formula	symmetry	functional	remark	direction-averaged hole mass mh (harmonic mean) [m0]
Mg2Au4SeS7	P1, No. 1	r2SCAN	doubtful	1.059